ThU4O10 (C2) by r²SCAN+U => nearest neighbours (U–O) 2.30 Å, nearest neighbours (Th–O) 2.40 Å
InRhSc (Cmcm) by r²SCAN => nearest neighbours (Sc–Rh) 2.71 Å, nearest neighbours (Rh–In) 2.75 Å
C24H38N6O4P2PdS4 (P-1) by r²SCAN+rVV10 => nearest neighbours (P–S) 2.01 Å, nearest neighbours (Pd–S) 2.31 Å
CuFe3Ti4 (P4/mmm) by r²SCAN => nearest neighbours (Ti–Fe) 2.54 Å, nearest neighbours (Ti–Cu) 2.67 Å
RhRu2Ni2 (C2/m) by r²SCAN => nearest neighbours (Ni–Ni) 2.53 Å, nearest neighbours (Ni–Ru) 2.54 Å, nearest neighbours (Ru–Ru) 2.54 Å, nearest neighbours (Ni–Rh) 2.57 Å
BaCaPdAu (R3m) by r²SCAN => nearest neighbours (Ca–Pd) 2.92 Å, nearest neighbours (Ca–Au) 2.96 Å, nearest neighbours (Ba–Pd) 3.39 Å
Li2Fe2O9P2F (P1) by r²SCAN+U => nearest neighbours (P–O) 1.53 Å, nearest neighbours (Fe–O) 1.76 Å, nearest neighbours (Li–F) 1.92 Å, nearest neighbours (Li–O) 1.96 Å
Al2NiHf (Cmcm) by r²SCAN => nearest neighbours (Ni–Al) 2.39 Å, nearest neighbours (Hf–Ni) 2.60 Å
Tl3OBr (P63/mmc) by r²SCAN+rVV10 => nearest neighbours (Tl–O) 2.53 Å, nearest neighbours (Tl–Br) 3.49 Å
Y2Se3O9 (P63/m) by r²SCAN => nearest neighbours (Se–O) 1.68 Å, nearest neighbours (Y–O) 2.18 Å
CoFeMnTa (F-43m) by r²SCAN => nearest neighbours (Mn–Fe) 2.56 Å, nearest neighbours (Ta–Co) 2.56 Å, nearest neighbours (Ta–Fe) 2.56 Å
InAuTiZr (P4mm) by r²SCAN => nearest neighbours (Ti–Au) 2.83 Å, nearest neighbours (Zr–Au) 2.99 Å, nearest neighbours (Ti–In) 3.03 Å
LaAgCs2I6 (P-3m1) by r²SCAN+rVV10 => nearest neighbours (Ag–I) 3.06 Å, nearest neighbours (La–I) 3.14 Å, nearest neighbours (Cs–I) 4.19 Å
FrPuSbO6 (Imma) by r²SCAN+U => nearest neighbours (Sb–O) 1.96 Å, nearest neighbours (Pu–O) 2.04 Å, nearest neighbours (Fr–O) 3.26 Å
Ga3Rh5 (Cmmm) by r²SCAN => nearest neighbours (Rh–Ga) 2.49 Å, nearest neighbours (Rh–Rh) 2.64 Å
Np5Ge4 (P63/mcm) by r²SCAN => nearest neighbours (Np–Ge) 2.95 Å, nearest neighbours (Np–Np) 3.01 Å